Formula & Space group & Case & Method & Remark & Result \\
\hline
cubic WMn$_{2}$Si & #225 & (110) slab, 4.1 Å thick layer & HISS & - & density of states within about 0.2 eV of the Fermi level 0.368 states/eV per atom; spin polarisation near the Fermi level 14.28 %; largest spin moment on one atom 3.635 μB \\
Sc2CoSi2 & P4/mbm & neutral Sc vacancy, 30-atom cell, from the pure elements & WC & doubtful: it includes the strain energy of another functional's geometry & formation energy 3.6 eV \\
LaAuIn5 & P4/mmm & Al substituting for In (12-fold site), 1 in 20 & SevenNet-l3i5 (machine-learned potential) & - & substitution energy 0.2 eV \\
monoclinic YInI$_{6}$ & #5 & nanosheet, N = 3 layers & rVV10 & - & electron affinity 5.1 eV \\
tetragonal Nb$_{5}$Se$_{4}$ & #87 & (101) slab, 6.4 Å thick layer & HSEsol & - & work function 3.9 eV \\
Hf2Zr2Al3 & Cmmm & neutral Al-on-Hf antisite, 28-atom cell, from the pure elements & PET-MAD-S 1.6 (machine-learned potential) & - & formation energy 0.6 eV \\
tetragonal FrLiPo & #129 & neutral interstitial hydrogen atom, 24-atom host supercell, chemical potentials taken from the elemental phases & HSE & doubtful: it includes the strain energy of another functional's geometry & formation energy 2.2 eV \\
rhombohedral Cd$_{3}$ZnSe$_{3}$Te & #160 & - & HSE & - & lattice constant a 8.661 Å; lattice constant c 10.68 Å \\
tetragonal Ti$_{4}$Fe & #87 & (100) slab, 3.5 Å thick layer & vdW-DF-cx & - & work function 3.6 eV \\
cubic TiTcPtAl & #216 & neutral titanium antisite on the platinum site, 32-atom host supercell, chemical potentials taken from the elemental phases & MACE-MPA-0 (machine-learned potential) & - & formation energy 1.7 eV \\
orthorhombic PtNi$_{2}$B & #63 & - & GGA-PBEsol & - & density of states within about 0.4 eV of the Fermi level 0.709 states/eV per atom; shear modulus (Hill average) 67.77 GPa; Young's modulus (Hill average) 186.7 GPa; Poisson's ratio (Hill average) 0.378; longitudinal speed of sound in a polycrystal 5.153 km/s; transverse speed of sound in a polycrystal 2.284 km/s \\
orthorhombic Pb$_{5}$CdSe$_{3}$Te$_{3}$ & #25 & neutral missing lead atom (site 5 of 5), 24-atom host supercell, chemical potentials taken from the elemental phases & HSE & doubtful: it includes the strain energy of another functional's geometry & formation energy 2.2 eV \\
monoclinic WPt$_{3}$Ni & #15 & (110) slab, 8.4 Å thick layer & HSE & - & density of states within about 0.2 eV of the Fermi level 0.640 states/eV per atom \\
monoclinic La$_{3}$Au$_{2}$Si$_{4}$ & #12 & - & HSE & - & density of states within about 0.2 eV of the Fermi level 0.383 states/eV per atom \\
tetragonal Ba$_{2}$SrFeO$_{6}$ & #87 & - & GGA-PBEsol & - & lattice constant a 5.898 Å; lattice constant c 8.363 Å; density 5.870 g/cm³; mean distance to the nearest neighbour 2.090 Å; shortest distance between two atoms 1.831 Å \\
2H ε-GaSe & - & sodium substituting for gallium (site 1 of 2), site fraction 1/16 & r2SCAN+D3(BJ)-ATM & - & substitution energy 0.9 eV \\
orthorhombic Ba2SiO4 & Pnma & Sb substituting for Si, 1 in 4 & DFT-LDA & doubtful: it includes the strain energy of another functional's geometry & substitution energy 6.6 eV \\
orthorhombic Bi$_{2}$GeO$_{5}$ & #36 & - & G0W0+BSE & - & reflectance at 589 nm 15.07 %; refractive index at 589 nm 2.269 \\
Co3Ni2Si5 & P4/mmm & - & PET-OMat-S (machine-learned potential) & - & elastic constant C44 58.36 GPa; Poisson's ratio (Hill average) 0.426 \\
In4Al3P6Sb & P1 & Se substituting for P (site 1 of 6), 1 in 12 & HSE & doubtful: it includes the strain energy of another functional's geometry & substitution energy 0.7 eV \\
tetragonal Y$_{4}$ScAg$_{5}$ & #123 & (101) slab, 10.3 Å thick layer & r2SCAN+rVV10 & - & density of states within about 0.2 eV of the Fermi level 0.723 states/eV per atom \\
trigonal Nb$_{2}$W$_{3}$Si$_{3}$C$_{8}$ & #156 & gallium substituting for silicon (site 1 of 3), 8.33% Ga-doped & GGA-PBEsol & - & density of states within about 0.4 eV of the Fermi level 0.443 states/eV per atom \\
monoclinic ordered Mg$_{0.75}$Zn$_{0.25}$O & #8 & (010) slab, 8.2 Å thick layer & HSE & - & calculated band gap 4.1 eV \\
2H-BaNiO3 & P63/mmc, hexagonal & Rh_Ni, 1 in 6 & r2SCAN+rVV10 & - & substitution energy 0.9 eV \\
tetragonal Ta$_{4}$CoP & #124 & (101) slab, 3.8 Å thick layer & r²SCAN & - & surface energy 2.6 J/m² \\
LaAg2Zn2 & I4/mmm & (100) surface, 6.4 Å film & DFT-LDA & - & density of states within about 0.2 eV of the Fermi level 0.756 states/eV per atom \\
Cr2MnO8Sr & P-3, trigonal & Mo_Cr, 1 in 6 & AM05 & not the ground state & net spin moment of the cell 15 μB; largest spin moment on one atom 4.147 μB \\
tetragonal Ti$_{5}$AuIn$_{4}$ & #123 & - & OFR2 & doubtful: it includes the strain energy of another functional's geometry & formation energy -0.3 eV per atom \\
orthorhombic Cd$_{2}$Zn$_{3}$S$_{4}$Se & #44 & - & GGA-PBEsol & - & electron effective mass 0.13 electron masses \\
monoclinic HfVSnS$_{6}$ & #8 & nanosheet, N = 2 layers & r2SCAN+rVV10 & - & electron affinity 6.2 eV \\
BaAg2GeSeTe3 & P1 & Cl substituting for Te (site 3 of 3), 1 in 12 & r²SCAN & - & lattice constant a 6.830 Å; lattice constant b 6.787 Å; lattice constant c 7.089 Å; mean distance from the doped site to its 3 nearest neighbours 2.993 Å; change in volume per atom -1.460 % \\
monoclinic ordered Mg$_{0.125}$Zn$_{0.875}$O & #5 & - & HSE & - & calculated widest gap near the Fermi level 2.708 eV; calculated gap between filled and empty levels 2.708 eV \\